Simulation summary

Task: estimate the LAK on r²SCAN geometries result for an O atom (bonded to 2 Ga and 1 Zn; 2.80 Å from the defect) at interstitial H (charge +1; as a hydroxyl; nearest metals Ga at 2.4 Å, Ga at 2.4 Å, Ga at 2.8 Å, Ga at 3.0 Å and Ga at 3.1 Å) in amorphous Ga-Zn mixed oxide with a molar Ga-to-Zn ratio of 5:1 (remark: such values missed their lab check; a learned potential made the glass).
Answer: nuclear quadrupole coupling constant C_Q of ¹⁷O 5.73 MHz

Q: What does HSE06 on r²SCAN geometries give for an O atom (bonded to 2 In and 2 Zn; 3.45 Å from the defect) at interstitial H (charge +1; as a hydroxyl; nearest metals Zn at 2.4 Å, Zn at 2.4 Å, In at 2.6 Å, Ga at 2.7 Å and In at 2.9 Å) in a-In–Ga–Zn–O with cation ratio In:Ga:Zn = 5:1:6 (remark: such values missed their lab check; a learned potential made the glass)?
A: The nuclear quadrupole coupling constant C_Q of ¹⁷O is 3.05 MHz.

Task: estimate the LAK on r²SCAN geometries result for an O atom (bonded to 1 Ga and 2 Zn; 3.13 Å from the defect) at an O vacancy holding one H (charge +1; as H on metal; the missing O was bonded to 1 Ga and 3 Zn; nearest metals Zn at 2.0 Å, Zn at 2.0 Å, Ga at 2.1 Å, Zn at 2.1 Å and Ga at 3.2 Å) in amorphous Ga-Zn mixed oxide with a molar Ga-to-Zn ratio of 1:1 (remark: such values missed their lab check; a learned potential made the glass).
Answer: nuclear quadrupole coupling constant C_Q of ¹⁷O 4.22 MHz

Q: What does r2SCAN give for an O atom (bonded to 3 In and 1 Zn; 3.22 Å from the defect) at an O vacancy (charge +2; the missing O was bonded to 3 In; nearest metals In at 2.4 Å, In at 2.5 Å, Zn at 2.8 Å, In at 3.2 Å and In at 3.4 Å) in amorphous In-Zn oxide (In:Zn = 2:1) (remark: such values missed their lab check; a learned potential made the glass)?
A: The nuclear quadrupole coupling constant C_Q of ¹⁷O is -1.09 MHz and the asymmetry parameter η of the electric field gradient tensor is 0.69.